{"compound": "intermetallic BaPtIn4", "space_group": "Pmma, no. 51", "method": "r²SCAN", "formation energy [eV atom⁻¹]": -0.58}